DFT results

gas-phase reaction ZrCl3(NHiPr) → ZrHCl3 + HN=CMe2 by CCSD(T)//PBE0-D3(BJ) (remark: not checked against measurements; the saddle lies below the separated products) -> enthalpy of activation at 298 K (one step) 151.6 kJ/mol
gas-phase reaction Sn(iPr)(NMe2)3 + NH3 → Sn(NH2)(NMe2)3 + C3H8 by CCSD(T)//PBE0-D3(BJ) (remark: not checked against measurements; the barrier from the reactants' complex may be much higher) -> one-step activation enthalpy at 298 K relative to the separated reactants 172.3 kJ/mol
gas-phase reaction HfCpCl3 + Si(NH2)(OSiH3)3 → Hf(NH2)CpCl2 + SiCl(OSiH3)3, second reactant: a molecular model of an amino group on oxide; surface modeled: silicon oxynitride by PBE0-D3(BJ)//ωB97X-D3(BJ) (remark: not checked against measurements; the saddle lies below the separated products; another of the model's groups binds in the highest saddle, which may lie too low) -> Δ‡H at 298 K (singlet PES, referenced to separated reactants) 21.5 kJ/mol
the gas-phase silylation TiI4 + SiHCl3 → Ti(SiCl3)I3 + HI by PBE0-D3(BJ)//ωB97X-D3(BJ) (remark: not checked against measurements) -> Δ‡H at 298 K (singlet PES, referenced to separated reactants) 171.0 kJ/mol
the gas-phase reaction HN(CH3)2 + cyclo[OSiH2OSiH2OSiH2] → CH3N(CH3)SiH2OSiH2OSiH2OH, second reactant: a molecular model of a siloxane ring of three Si; surface modeled: silica by CCSD(T)//ωB97X-D3(BJ) (remark: not checked against measurements) -> Δ‡H at 298 K (singlet PES, referenced to separated reactants) 83.9 kJ/mol
gas-phase silylation Ru(Me-amd)2(CO)2 + Si2H6 → Ru(Me-amd)(SiH3)(CO)2 + SiH3N(C(CH3)(NCH3))(CH3), Me-amd: N,N'-dimethylacetamidinate by ωB97M-V//ωB97X-D3(BJ) (remark: not checked against measurements) -> Δ‡H at 298 K (singlet PES, referenced to separated reactants) 97.9 kJ/mol
gas-phase CH4 activation by RhCl(CO)2 through oxidative addition to yield RhH(CH3)Cl(CO)2 by r2SCAN-D4//ωB97X-D3(BJ) (remark: the same calculation in ωB97M-V missed its lab check on activation energies) -> Δ‡H at 298 K (singlet PES, referenced to separated reactants) 53.5 kJ/mol
gas-phase reaction Zn(OiPr)2 → ZnH(OiPr) + Me2CO by ωB97M-V//PBE0-D3(BJ) (remark: not checked against measurements) -> enthalpy of activation at 298 K (one step) 133.4 kJ/mol, Gibbs activation energy of the one-step reaction at 298 K and 1 bar 137 kJ/mol, Gibbs activation energy of the one-step reaction at 500 K and 1 bar 138 kJ/mol, Gibbs activation energy of the one-step reaction at 700 K and 1 bar 139 kJ/mol
gas-phase reaction TaBr5 + H2 → TaHBr4 + HBr by r2SCAN-D4//PBE0-D3(BJ) (remark: not checked against measurements; the saddle lies below the separated products) -> one-step activation enthalpy at 298 K relative to the separated reactants 102.3 kJ/mol
gas-phase reaction CH3NHCH2CH2N(CH3)CH3 → CH3NHCHCH2 + HN(CH3)2 by CCSD(T)//PBE0-D3(BJ) (remark: the same calculation in ωB97M-V missed its lab check on main-group barriers) -> activation enthalpy at 298 K (one step) 260.1 kJ/mol
gas-phase ligand exchange Al(CH3CH(CH3)O)(CH3)2 + Si2H6 → AlH(CH3)2 + CH3CH(CH3)OSiH2SiH3 by PW6B95-D3(BJ)//ωB97X-D3(BJ) (remark: not checked against measurements; the saddle lies below the separated products) -> Δ‡H at 298 K (singlet PES, referenced to separated reactants) -5.8 kJ/mol
gas-phase reaction WOF4 + CH3OH → WO(CH3O)F3 + HF by PW6B95-D3(BJ)//ωB97X-D3(BJ) (remark: the same calculation in ωB97M-V missed its lab check on activation energies) -> Δ‡H at 298 K (singlet PES, referenced to separated reactants) 0.0 kJ/mol
gas-phase reaction MoHCl3(thf)2 → MoCl2(thf)2 + HCl, thf: tetrahydrofuran by r2SCAN-D4//PBE0-D3(BJ) (remark: not checked against measurements; the products need a change of spin) -> enthalpy of activation at 298 K (one step) 220.3 kJ/mol
gas-phase reaction Ag(OMe) → AgH + HCHO by CCSD(T)//PBE0-D3(BJ) (remark: not checked against measurements) -> enthalpy of activation at 298 K (one step) 114.9 kJ/mol
gas-phase protolysis Ir(acac)(cod) + HI → Ir(cod)I + Hacac, Hacac: acetylacetone (enol), acac: acetylacetonate, cod: 1,5-cyclooctadiene by PBE0-D3(BJ)//ωB97X-D3(BJ) (remark: the same calculation in ωB97M-V missed its lab check on activation energies; the saddle lies below the separated products) -> Δ‡H at 298 K (singlet PES, referenced to separated reactants) 14.1 kJ/mol
gas-phase reaction Ge(OMe)4 + HF → GeF(OMe)3 + MeOH by ωB97M-V//PBE0-D3(BJ) (remark: not checked against measurements; the barrier from the reactants' complex may be much higher) -> one-step activation enthalpy at 298 K relative to the separated reactants 18.7 kJ/mol, Gibbs free energy of activation at 298 K and 1 bar (one step, relative to separated reactants) 64 kJ/mol, Gibbs free energy of activation at 500 K and 1 bar (one step, relative to separated reactants) 95 kJ/mol, Gibbs free energy of activation at 700 K and 1 bar (one step, relative to separated reactants) 124 kJ/mol
gas-phase reaction SiF3(NHMe) → SiHF3 + HN=CH2 by PBE0-D3(BJ) (remark: not checked against measurements) -> enthalpy of activation at 298 K (one step) 334.2 kJ/mol, STS − S_reactants at 298 K and 1 bar, single step -16 J/(mol K)
gas-phase reaction BiH2(NHtBu) → BiH2(NH2) + Me2C=CH2 by r2SCAN-D4//PBE0-D3(BJ) (remark: not checked against measurements) -> enthalpy of activation at 298 K (one step) 221.3 kJ/mol
gas-phase reaction MoCl6 + H2O → MoCl5(OH) + HCl by ωB97M(2)//PBE0-D3(BJ) (remark: not checked against measurements; the barrier from the reactants' complex may be much higher) -> one-step activation enthalpy at 298 K relative to the separated reactants 73.8 kJ/mol
gas-phase abstraction Ir(acac)(cod) + OH → Ir(cyclo[CH2CH2CHCHCH2CHCHCH])(acac) + H2O, acac: acetylacetonate, cod: 1,5-cyclooctadiene by PBE0-D3(BJ)//ωB97X-D3(BJ) (remark: the same calculation in ωB97M-V missed its lab check on activation energies) -> Δ‡H at 298 K (doublet PES, referenced to separated reactants) -30.6 kJ/mol
gas-phase reaction WF6 + Si(OOH)(OSiH3)3 → W(OOSi(OSiH3)3)F5 + HF, second reactant: a molecular model of a hydroperoxide; surface modeled: silica by r2SCAN-D4//ωB97X-D3(BJ) (remark: not checked against measurements) -> Δ‡H at 298 K (singlet PES, referenced to separated reactants) 56.5 kJ/mol
gas-phase reaction SiCl3(OtBu) → SiCl3(OH) + Me2C=CH2 by ωB97M(2)//PBE0-D3(BJ) (remark: not checked against measurements) -> enthalpy of activation at 298 K (one step) 195.1 kJ/mol
gas-phase reaction MoCl5 + B(OH)(OSiH3)2 → Mo(OB(OSiH3)2)Cl4 + HCl, second reactant: a molecular model of boron's hydroxyl; surface modeled: silica by PBE0-D3(BJ)//ωB97X-D3(BJ) (remark: not checked against measurements) -> Δ‡H at 298 K (doublet PES, referenced to separated reactants) 20.5 kJ/mol
ligand-exchange pathway from TaI5 + SiH2Cl2 to TaClI4 + SiH2ClI in the gas phase by ωB97M-V//ωB97X-D3(BJ) (remark: not checked against measurements) -> Δ‡H at 298 K (singlet PES, referenced to separated reactants) 66.3 kJ/mol
gas-phase oxidative addition of H2 to [Ir(acac)(cod)] to give [IrH2(acac)(cod)], acac: acetylacetonate, cod: 1,5-cyclooctadiene by ωB97M-V//ωB97X-D3(BJ) (remark: this method missed its lab check on activation energies) -> Δ‡H at 298 K (singlet PES, referenced to separated reactants) 50.0 kJ/mol
the gas-phase reaction Al(CH3CH(CH3)O)Cl2 → Al(CH3)Cl2 + CH3CHO by optB88-vdW//PBE0-D3(BJ) (remark: the same calculation in ωB97M-V missed its lab check on main-group barriers; the saddle lies below the separated products) -> activation enthalpy at 298 K (one step) 125.2 kJ/mol
gas-phase reaction AsH2(OtBu) → AsH2(OH) + Me2C=CH2 by ωB97M(2)//PBE0-D3(BJ) (remark: not checked against measurements) -> enthalpy of activation at 298 K (one step) 233.8 kJ/mol
the gas-phase reaction Si(NHiPr)(NMe2)3 → SiH(NMe2)3 + HN=CMe2 by CCSD(T)//PBE0-D3(BJ) (remark: not checked against measurements) -> enthalpy of activation at 298 K (one step) 308.5 kJ/mol
the gas-phase ligand exchange NbCl5 + SiH2Cl2 → NbHCl4 + SiHCl3 by r2SCAN-D4//ωB97X-D3(BJ) (remark: not checked against measurements) -> Δ‡H at 298 K (singlet PES, referenced to separated reactants) 61.2 kJ/mol
gas-phase insertion Pt(CH3)2(cod) + SiF2 → Pt(SiF2CH3)(CH3)(cod), cod: 1,5-cyclooctadiene by PBE0-D3(BJ)//ωB97X-D3(BJ) (remark: the same calculation in ωB97M-V missed its lab check on activation energies) -> Δ‡H at 298 K (singlet PES, referenced to separated reactants) -49.8 kJ/mol
gas-phase reaction TaCl4(OEt) → TaHCl4 + MeCHO by ωB97M(2)//PBE0-D3(BJ) (remark: not checked against measurements; the saddle lies below the separated products) -> enthalpy of activation at 298 K (one step) 180.0 kJ/mol
gas-phase reaction Bi(NMe2)3 + NH3 → Bi(NH2)(NMe2)2 + HNMe2 by CCSD(T)//PBE0-D3(BJ) (remark: not checked against measurements; the barrier from the reactants' complex may be much higher) -> one-step activation enthalpy at 298 K relative to the separated reactants 57.1 kJ/mol